Calculated properties

According to r2SCAN, an additional O atom in a-Ti42Si8N50 (mean over cells, at the most stable site) (remark: a learned potential made the glass) has a distance from O to the nearest host atom of 1.75 Å and a coordination number of O of 3.